DFT results

| crystal | case | functional | remark | result |
|---|---|---|---|---|
| Si(100)-(2×1), with one H on each dimer atom | reaction PH2(tBu) → PH(tBu)* + H* (opening one of the surface's Si-Si bonds; PH2(tBu) = (tert-butyl)phosphine), 1.18 nm² cell | r²SCAN+rVV10 | this method missed its lab check on barriers | activation barrier (from the adsorbed state) 1.12 eV; transition-state energy (relative to the separated reactants) 0.79 eV |
| methylated a-SiO2 representing SiOCH, with surface densities of 2.8 nm⁻² for Si-CH3 and 1.4 nm⁻² for OH | reaction C8H18O3P* + H* → OctPO3H2 at a full inhibitor layer of octylphosphonic acid (bound by OctPO3H2 + OH* → PC8H18O3* + H2O; 0.7 per nm²), in-plane cell area 1.45 nm² | optB88-vdW//r²SCAN+rVV10 | r2SCAN+rVV10 missed its lab check on layers' densities and losses; crowded by its periodic images; one patch of a glass that a learned potential made; the products lie above the transition state; the saddle may be that of another motion; the slab may have a lower form | activation barrier 0.92 eV |